Simulation summary

DFT (PBEsol) gives Cd2AsCl (R3m) (+2.4% biaxial strain in the (0001) plane, other dimensions held) an average distance from each atom to its closest neighbor of 2.628 angstrom, a minimum first-shell distance around Cl of 2.822 angstrom and a distance from Cl to its farthest first-shell neighbor of 3.026 angstrom.
DFT (PBEsol) gives CdTe (Fm3̄m, #225) (cell parameters taken from MnTe) an average distance from each atom to its closest neighbor of 2.801 angstrom and a ⟨d_NN⟩ (Cd site, 6-fold coordination) of 2.801 angstrom.
PBE+D3(BJ) gives 2H-WSSe (+4.5% [11̄00]/[112̄0] shear strain) an average distance from each atom to its closest neighbor of 2.436 angstrom, a minimum first-shell distance around S of 2.396 angstrom and a distance from S to its farthest first-shell neighbor of 2.428 angstrom.
DFT (PBEsol) gives Cu₁₂AlZnBi₂ (P6̄m2, #187) (uniaxial strain ∥ [112̄0]: -2.4%, transverse dimensions constant) an average distance from each atom to its closest neighbor of 2.539 angstrom, a minimum first-shell distance around Al of 2.607 angstrom and a distance from Al to its farthest first-shell neighbor of 2.744 angstrom.
DFT (PBEsol) predicts that Na₆BiSbO₈ (P2, #3) (-4.5% equibiaxial strain in (100), other strain components zero) has an average distance from each atom to its closest neighbor of 2.104 angstrom, a minimum first-shell distance around O of 1.944 angstrom and a distance from O to its farthest first-shell neighbor of 2.369 angstrom.
r2SCAN meta-GGA gives IrCu₂Al₃ (Cmmm, #65) (+3.6% equibiaxial strain in (001), other strain components zero) an average distance from each atom to its closest neighbor of 2.622 angstrom, a minimum first-shell distance around Al of 2.615 angstrom and a distance from Al to its farthest first-shell neighbor of 3.077 angstrom.
DFT (PBE) gives TiHfCN (R3m) (+3.6% uniaxial strain along [0001], other dimensions held) an average distance from each atom to its closest neighbor of 2.234 angstrom, a minimum first-shell distance around Ti of 2.198 angstrom and a distance from Ti to its farthest first-shell neighbor of 2.256 angstrom.
DFT (PBEsol) predicts that YIn₂N₃ (Immm, #71) (cell parameters taken from YSc₂N₃) has an average distance from each atom to its closest neighbor of 2.279 angstrom and a ⟨d_NN⟩ (In site, 6-fold coordination) of 2.295 angstrom.
DFT (PBE) predicts that GaAl₃N₄ (Pm, #6) (uniaxial strain ∥ [100]: -3%, transverse dimensions constant) has an average distance from each atom to its closest neighbor of 1.890 angstrom, a minimum first-shell distance around Al of 1.874 angstrom and a distance from Al to its farthest first-shell neighbor of 1.900 angstrom.
DFT (PBEsol) predicts that hexagonal CdSe (uniaxial strain ∥ [0001]: +3%, transverse dimensions constant) has an average distance from each atom to its closest neighbor of 2.652 angstrom, a minimum first-shell distance around Se of 2.652 angstrom and a distance from Se to its farthest first-shell neighbor of 2.672 angstrom.
DFT (PBEsol) predicts that Rb₂Ag₂SiGeO₆ (C2, #5) (cell parameters taken from K₂Ag₂SiGeO₆) has an average distance from each atom to its closest neighbor of 1.935 angstrom and an average distance from the Rb site to the atoms in its nearest-neighbour shell of 2.765 angstrom.
DFT (PBE) predicts that NiAs-type MoN (P63/mmc) (+4.5% biaxial strain in the (0001) plane, other dimensions held) has an average distance from each atom to its closest neighbor of 2.236 angstrom, a minimum first-shell distance around Mo of 2.236 angstrom and a distance from Mo to its farthest first-shell neighbor of 2.236 angstrom.
DFT (PBE) gives CdZnSn2O6 (R3) (+4.5% shear strain between [11-20] and [0001]) an average distance from each atom to its closest neighbor of 2.079 angstrom, a minimum first-shell distance around O of 2.051 angstrom and a distance from O to its farthest first-shell neighbor of 2.481 angstrom.
PBE+D3(BJ) predicts that CuSnO₂ (P4mm, #99) (cell parameters taken from CdSnO₂) has an average distance from each atom to its closest neighbor of 2.074 angstrom and a ⟨d_NN⟩ (Cu site, 4-fold coordination) of 2.004 angstrom.
DFT (PBEsol) gives TiHf₂NbSi₄ (Pmmm, #47) (+1.2% [010]/[001] shear strain) an average distance from each atom to its closest neighbor of 2.619 angstrom, a minimum first-shell distance around Ti of 2.578 angstrom and a distance from Ti to its farthest first-shell neighbor of 2.578 angstrom.
rVV10 gives a 2D sheet of GeBi₂Se₂Te₂ an average distance from each atom to its closest neighbor of 2.930 angstrom, a thickness between the outermost atoms of 11.48 angstrom, a length of lattice vector a of 4.261 angstrom, a b-axis length of 7.367 angstrom and a ⟨d_NN⟩ (Bi site, 6-fold coordination) of 3.146 angstrom.